{"formula": "tetragonal SrAuSi3", "sg": "I4mm", "xc": "HSE06 hybrid DFT", "computed band gap [eV]": 0.00, "observed": "band gap 0 eV (BaNiSn3 type, a metal, no gap)"}
{"formula": "cubic Ba2CoSbO6", "sg": "Fm-3m", "xc": "DFT (PBEsol)", "remark": "not the ground state", "net magnetic moment μ [μ_B/atom]": 0.39}
{"formula": "orthorhombic NaO2Cl", "sg": "Cmcm", "xc": "r²SCAN+D4", "enthalpy of formation [eV per atom]": -0.72, "observed": "NaO2Cl (C2/c): formation enthalpy -307.02 kJ/mol (298 K)"}
{"formula": "rhombohedral Ta2NiAl3", "sg": "R-3m", "xc": "EAM (force field)", "remark": "doubtful: it relaxed to a cell whose proportions differ from the given one's by over 8%", "elastic stiffness c44 [GPa]": 33.62, "Voigt-Reuss-Hill Poisson ratio ν_VRH": 0.366, "speed of sound (longitudinal, polycrystalline) [km s⁻¹]": 4.442, "polycrystalline shear wave velocity [km s⁻¹]": 2.040, "elastic Debye temperature θ_D [K]": 271.8}